Q: What does r2SCAN+rVV10 give for a C atom (bonded to N and 3 C; one of 2 alike) of intact adsorbed W(NtBu)2(NMe2)2 on clean (111) surface of copper (adsorption density 0.67 nm⁻²)?
A: The bond distance R(C–N) is 1.47 Å, the bond distance R(C–C) is 1.53 Å and the height h above the top non-H atom of the adsorbate-free slab is 3.5 Å.

Q: What does DFT (r2SCAN) give for polar o-Hf₀.₅Zr₀.₅O₂ co-doped on the cation sublattice with Ba (3.12%) and Ta (6.25%) (stress-free, single Zr₁₅Hf₁₄Ta₂BaO₆₄ special quasirandom structure, collective polarization reversal through the nonpolar tetragonal intermediate) (remark: not checked against measurements)?
A: The energy of the switched state referenced to the as-built state, dopants staying on the same sites is -8.1 meV per formula unit and the ½ΔP on switching, c-axis component is 51.6 μC cm⁻².